surface decomposition of SiHCl* to SiH* + Cl* on the Si termination of tetragonal-phase MoSi2(112) by r2SCAN+rVV10//rev-vdW-DF2 (remark: the same calculation in rev-vdW-DF2 missed its lab check) → activation energy from the adsorbed reactant 0.34 eV
interstitial W in amorphous Ti47N33O20, seeded in the largest open-volume sites and relaxed, site-averaged by RPBE on r2SCAN geometries (remark: not checked against measurements; a learned potential made the glass) → solution energy relative to bulk W 2.57 eV
dissociative electron ionisation of an isolated TiBr3 molecule giving neutral TiBr2, Br⁺ and 2 outgoing electrons by ωB97M-V//ωB97X-D3(BJ) (remark: not checked against measurements) → thermodynamic threshold energy at 0 K 15.26 eV
P21/c HfO2 with 6.25% of the cations replaced by Lu and 6.25% by Nb, stress-free, Hf28Lu2Nb2O64 SQS supercell, one configuration by DFT-r2SCAN (remark: not checked against measurements) → energy relative to the polar o-phase (Pca2_1) -56.2 meV per formula unit
fluorine-passivated Si(100)-2×1 surface with one fluorine atom on each dimer atom, etch step (*Si)2(*SiF)CF → the surface without it + CF2(g) (CF2 leaving, with its neighbour's F; C in place of the reacting Si atom), periodic slab with a lateral area of 1.18 nm² by r2SCAN+rVV10 (remark: the saddle covers only part of the step) → zero-point correction to the activation barrier -0.06 eV
monoclinic (P21/c) Hf0.5Zr0.5O2 with Ge on 6.25% of the cation sites, clamped to the polar phase's (111) plane at +3% biaxial strain, in its own lowest orientation, one quasi-random Hf15Zr15Ge2O64 cell by r2SCAN+rVV10 → average Born effective charge of Ge 4.45 e, average Born effective charge of Hf 5.18 e, average Born effective charge of Zr 5.27 e, average Born effective charge of O -2.59 e
a shorted capacitor of wurtzite Al0.75Sc0.25N (0001) between C-ended TaC(111) electrodes, 8 cation planes thick, ordered alloy with zigzag chains of the rarer cation, rock-salt TaC strained to fit the film, abrupt single-domain model, planes counted from the interface that the polarization points away from by r2SCAN+rVV10 (remark: not checked against measurements) → LDOS at E_F (cation plane 1) 0.030 per eV per cation, LDOS at E_F (cation plane 2) 0.0013 per eV per cation, LDOS at E_F (cation plane 3) 7.5e-05 per eV per cation, LDOS at E_F (cation plane 4) 1.3e-05 per eV per cation, LDOS at E_F (cation plane 5) 1.9e-05 per eV per cation, LDOS at E_F (cation plane 6) 0.00013 per eV per cation
Cu3AsSe4 in I-42m, after r2SCAN structural relaxation by r2SCAN + Boltzmann transport with a constant mean free path (remark: this method missed its lab check; a component's sign depends on the scattering that is assumed) → 295 K ordinary Hall coeff. (low field, B along a, − for electrons, + for holes) 12.4 ×10⁻¹⁰ m³/C, low-field ordinary Hall coefficient R_H at 295 K for B ∥ c 2.04 ×10⁻¹⁰ m³/C, ordinary Hall coefficient R_0 in the weak-field limit at 295 K, averaged over directions (negative for electron-like carriers) 8.94 ×10⁻¹⁰ m³/C
glassy InGaZnO4, In atom (with a share of the trapped electrons; neighbours O at 2.12, 2.14, 2.27 and 2.44 Å; nearest metal In at 2.81 Å; 1.73 Å from the defect) at an O vacancy (charge 0; the missing O was bonded to 2 In and 1 Zn; nearest metals In at 1.7 Å, In at 2.0 Å, Zn at 2.6 Å, Ga at 3.4 Å and Ga at 3.7 Å) by DFT-r2SCAN (remark: such values missed their lab check, which had only other elements; a learned potential made the glass) → ¹¹⁵In quadrupolar coupling constant C_Q -357 MHz, asymmetry parameter of the nuclear quadrupole interaction 0.31
isolated neutral Au–Hg diatomic system, lowest-energy electronic solution found, vs. two non-interacting atoms by scalar-relativistic ωB97M-V (remark: not checked against measurements) → pair interaction energy at an interatomic distance of 1 Å 379.8 eV, pair interaction energy at an interatomic distance of 1.1 Å 245.5 eV, pair interaction energy at an interatomic distance of 1.2 Å 160.6 eV, pair interaction energy at an interatomic distance of 1.3 Å 105.5 eV, pair interaction energy at an interatomic distance of 1.4 Å 69.76 eV, pair interaction energy at an interatomic distance of 1.5 Å 45.93 eV
the gas-phase ion-pair formation e⁻ + YH2(NH2) → YH2⁺ + NH2⁻ + e⁻ by B2GP-PLYP-D3(BJ)//ωB97X-D3(BJ) (remark: not checked against measurements) → thermodynamic threshold energy at 0 K 9.91 eV
gaseous NF2Cl⁺, doublet, cation of: chlorodifluoroamine by ωB97X-D3(BJ) → r(N-F) (center to ligand) 1.296 angstrom, R_N–Cl 1.627 angstrom, chlorine–nitrogen–fluorine angle 119 degrees, F–N–F angle 111 degrees
gas-phase reaction SnCl3(NEt2) → SnHCl3 + EtN=CHMe by PBE0-D3(BJ) (remark: not checked against measurements) → reaction enthalpy change, ΔH_rxn (298 K) 90.2 kJ mol⁻¹, ΔS_rxn at 298 K and 1 bar 180 J/(mol K)
Ta at the (10-13)[1-210] symmetric tilt grain boundary in hcp Ru, 1.5 solute atoms per nm² by DFT-PBEsol (remark: the same calculation in r2SCAN missed its lab check) → minimum segregation energy over all sites, relative to the most stable bulk Ru site (negative if bound) -0.61 eV
4H-silicon carbide, (C_i–P_Si) defect complex, 4H polytype, charge -1, C1 but nearly Cs symmetry, atom: the defect's P, with 4 C as neighbours by DFT-r2SCAN → on-site force constant along the stiffest axis (all other atoms fixed) 50.2 eV/Å², middle eigenvalue of the on-site force-constant matrix with all other atoms held fixed 28.6 eV/Å², on-site force constant along the softest direction (all other atoms fixed) 27.4 eV/Å²
gas-phase dissociative electron attachment e⁻ + InPhCl2 → InCl2 + Ph⁻ by PBE0-D3(BJ)//ωB97X-D3(BJ) (remark: not checked against measurements) → thermodynamic threshold energy at 0 K 2.06 eV
reaction Rh(EtCp)* → Rh(cyclo[C(CHCH3)CHCHCHCH])* + H* on Rh(111) precovered with 3.0 I per nm², simulation cell of 1.01 nm² in the surface plane by rev-vdW-DF2 → C–H distance in the transition state, breaking bond 1.53 angstrom, modulus of the imaginary harmonic frequency of the transition structure on a rigid slab 883 cm⁻¹, net QTAIM charge on the adsorbate in the transition state 0.14 e, ΔZPE‡ (forward) -0.19 eV
step in which adsorbed MoI4 and adsorbed SiI3 react to give adsorbed MoI3 and adsorbed SiI4 on Si-terminated Mo5Si3(110) by harmonic transition-state theory on r2SCAN+rVV10//rev-vdW-DF2 (remark: the same calculation in rev-vdW-DF2 missed its lab check on barriers; close to its periodic image, so may depend on the cell's size; the saddle is only one stage's, and another may be higher; DFT didn't follow the whole path) → log10 of the site-normalized forward rate constant in s⁻¹ at unit coverages, 200 °C -9.0, log10 of the site-normalized forward rate constant in s⁻¹ at unit coverages, 300 °C -5.1, log10 of the site-normalized forward rate constant in s⁻¹ at unit coverages, 400 °C -2.4, base-10 logarithm of the per-site reverse rate constant in s⁻¹ at 300 °C and unit coverages -23.7
coherently strained Fe on Pt(111) by DFT-PBEsol (remark: the same calculation in r2SCAN+rVV10 missed its lab check on wetting) → energy change per atom on transferring metal from its unstrained bulk to monolayer 1 (negative when it wets) 0.30 eV, formation energy per atom of monolayer 2 relative to the unstrained bulk metal 0.20 eV, formation energy per atom of monolayer 3 relative to the unstrained bulk metal 0.29 eV, formation energy of the first monolayer per unit area, from the bulk metal and the bare substrate 0.72 J m-2, monolayer binding energy per adatom, relative to atoms in vacuum, for the first ML (> 0 if bound) 5.36 eV, energy per atom for the first ML to go subsurface, under the outermost substrate layer -0.92 eV
m-Hf0.5Zr0.5O2 (-111) slab in vacuum (P21/c, 5 cation layers), ordering: alternating Hf/Zr planes, biaxial strain: +3%, adsorbates: none by r2SCAN+rVV10 (remark: this method missed its lab check) → interlayer relaxation between cation layers 1 and 2 relative to the bulk (numbered from the surface, averaged over both faces) 0.2 %, interlayer relaxation between cation layers 2 and 3 relative to the bulk (numbered from the surface, averaged over both faces) -0.2 %
amorphous Ga-Zn oxide (Ga:Zn = 1:2), O atom (neighbours Zn at 1.90 Å (which has 4 O), Zn at 1.92 Å (4 O), Zn at 2.01 Å (4 O), Zn at 2.08 Å (3 O); 3.35 Å from the defect) at an O vacancy (charge +1; the missing O was bonded to 1 Ga and 2 Zn; nearest metals Zn at 1.7 Å, Ga at 1.9 Å, Zn at 2.5 Å, Zn at 3.4 Å and Zn at 3.4 Å) by DFT-r2SCAN (remark: not checked against measurements; a learned potential made the glass; this form is never the stable one in HSE06) → oxygen-17 isotropic hyperfine coupling (HFC) -26.6 MHz, smallest-magnitude ¹⁷O A-tensor principal component -17.6 MHz, ¹⁷O hyperfine principal value (intermediate in magnitude) -17.7 MHz, ¹⁷O hyperfine tensor eigenvalue of greatest magnitude -44.6 MHz
YNiGa4 in Cmcm, r2SCAN structure, axes a < c < b by LAK + Boltzmann transport with a constant mean free path (remark: the same calculation in r2SCAN missed its lab check) → apparent carrier density 1/(e·abs(⟨R_H⟩)) at 295 K 2.57 ×10²² cm⁻³, μ_Hall/ℓ (T = 295 K, MFP ℓ in nm) 1.52 cm2/V·s
calcium disilicide in R-3m, point defect Ca_Si, 6c silicon site, first neighbor another silicon atom 2.43 Å away by DFT-r2SCAN → defect relaxation volume (192-site supercell) 21.3 Å^3, shortest defect–Si distance 2.80 angstrom, Δr(Ca), displacement of the defect atom from the site centre 0.36 angstrom, net atomic charge of the Ca defect atom from Bader analysis 1.17 e
amorphous In-Ga-Zn-O (In:Ga:Zn = 3:1:2), O atom (bonded to 1 In, 2 Ga and 1 Zn; 3.51 Å from the defect) at an O vacancy holding two H (charge +2; as one H on metal and a hydroxyl; the missing O was bonded to 2 In and 1 Ga; nearest metals In at 2.1 Å, In at 2.4 Å, Ga at 2.4 Å, Ga at 3.2 Å and Zn at 3.5 Å) by HSE06 on r2SCAN geometries (remark: such values missed their lab check; a learned potential made the glass) → ¹⁷O C_Q -2.37 MHz